1. AgIn5 [P4/mmm], Cd substituting for In (site 3 of 3), 1 in 20: r²SCAN+SOC density of states N(E) averaged over approximately E$_F$ ± 0.4 eV 0.416 states/eV per atom
2. Au$_2$CuSn [No. 160]: HISS density of states N(E) averaged over approximately E$_F$ ± 0.4 eV 0.254 states/eV per atom, Voigt–Reuss–Hill shear modulus 8.82 GPa, Young's modulus (Voigt–Reuss–Hill average) 25.65 GPa, elastic stiffness c11 126.0 GPa, elastic stiffness c12 87.39 GPa, elastic stiffness c13 65.74 GPa
3. VNi$_2$Al [No. 123]: DFT-r2SCAN density of states N(E) averaged over approximately E$_F$ ± 0.4 eV 0.865 states/eV per atom
4. AuSb$_3$Se$_3$ [No. 11], substitutional Sn on the Sb site (next to 2 Au and 3 Se), 1 out of 12: DFT-HSE06 density of states N(E) averaged over approximately E$_F$ ± 0.4 eV 0.269 states/eV per atom